Within HSE06, NiFe (No. 166) (remark: doubtful: it includes the strain energy of another functional's geometry) is found to have a relative energy E_rel (reference: P42/mmc structure) of 169.9 meV/atom.